DFT results

| Crystal | Space group | Case | Functional | Remark | Result |
|---|---|---|---|---|---|
| alpha-Al2O3 | R-3c | Zr on Al's site next to interstitial H, charge +1, spin 1/2, about C1 symmetry, nucleus: Al with 6 O at 1.83 to 2.04 Å, 3.36 Å from the atom with the most spin | DD-PBE0 on HSE06 geometries | this charge is never the stable one; the isotropic part lacks core polarization | isotropic ²⁷Al hyperfine coupling a 7.79 MHz; axial ²⁷Al hyperfine coupling b (A∥ = a + 2b) 1.40 MHz |
| diffusion of the pair of substitutional Cu and a vacancy on Al sites along the coincidence interface of Al3Sc(111) with Ta-terminated WC-type TaN(0001) | - | 1:4 coincidence cell, rotation angle 0°, TaN strained by -1.6% and -1.6% | GGA-PBEsol | the same calculation in r2SCAN missed its lab check; an idealized interface | segregation energy from the same defect in bulk Al3Sc (negative if bound) 0.62 eV |
| hydrogen-covered InN(0001) | - | reaction CH3(g) + H* → CH4(g) (abstraction by a radical) at a surface In atom, 3/4 ML H, 1.30 nm² supercell | r2SCAN+rVV10 | this method missed its lab check on barriers; no saddle was found | activation barrier (from the start of the path) 0.00 eV |
| rhombohedral Bi2Se3 | R-3m | Er on Bi's site | HSE | this method missed its lab check | only stable charge 0.00 e |
| initially bare Si(100), with buckled dimers (p(2×2)), then modified (added HBr: 0.8 per nm²) | - | recoil ejection of H from the surface, kick along the outward normal to the H atom, which has 1 H-Si bond to the surface and lies 0.63 Å below the highest atom, 1.18 nm² cell at 0 K | PBEsol on r2SCAN geometries | the same calculation in r2SCAN missed its lab check on differences between elements' cohesive energies | frozen-atom removal energy (to take neutral H far away with every atom frozen) 3.47 eV |
| vapor-phase conversion of InCl₃ to In(CH₃C(O)O)Cl₂ by protonolysis with CH₃C(O)OH (byproduct HCl) | - | - | transition-state theory with Eckart tunneling on ωB97M-V//ωB97X-D3(BJ) | this method missed its lab check on rates; overstated, as the saddle lies below the reactants | log10 of the rate constant in cm³ molecule⁻¹ s⁻¹ (100 °C, high-pressure limit) -13.2; log10 of the rate constant in cm³ molecule⁻¹ s⁻¹ (200 °C, high-pressure limit) -13.4; log10 of the rate constant in cm³ molecule⁻¹ s⁻¹ (300 °C, high-pressure limit) -13.5; log10 of the rate constant in cm³ molecule⁻¹ s⁻¹ (400 °C, high-pressure limit) -13.6 |
| hydroxyl-covered (0001) facet of hexagonal-phase La₂O₃ (10.0 OH/nm²) | - | band of the symmetric La-O stretch of OH bonded to Hf and two La (one mode per cell) at the reacting site after the step O-H* + O-HfCl3* → (O)2HfCl2* + HCl (earlier: HfCl4 binds at O-H and loses Cl as HCl), cell covering 1.2 square nanometres | r2SCAN+rVV10 | one of several forms of this termination; the product may have lower forms; less sure, as it couples to atoms that were held | share of the named motion in the band 33 % |
| the reaction Ru(CH2CHCHCH2)(PhEt)* + O* → Ru(CH2CHCHCH2)* + cyclo[C(CH2CH3)(O)CHCHCHCHCH]* on Ru(0001) | - | PhEt: ethylbenzene | r2SCAN+rVV10//rev-vdW-DF2 | this method puts whole depositions too far uphill; a bond is so stretched that an adsorbate may be little more than its pieces | reaction energy (each species adsorbed separately) 0.46 eV |